Calculated properties

Q: What does r2SCAN meta-GGA give for the palladium chromium oxide Pd$_2$CrO$_4$ (Fd$\bar{3}$m, no. 227)?
A: The computed gap between filled and empty bands at the mesh's k-points, which can be wider than the band gap (0 if under 0.1 eV) is 0.00 eV.

Q: What does PBE+U give for Li2EuNdSi3 (Cmcm) (remark: 4f levels left out)?
A: The computed gap between filled and empty bands at the mesh's k-points, which can be wider than the band gap (0 if under 0.1 eV) is 0.00 eV.

Task: estimate the GGA-PBE result for the iron titanium silicide Fe$_4$Ti$_4$Si$_7$ (I4/mmm, no. 139).
Answer: computed gap between filled and empty bands at the mesh's k-points, which can be wider than the band gap (0 if under 0.1 eV) 0.00 eV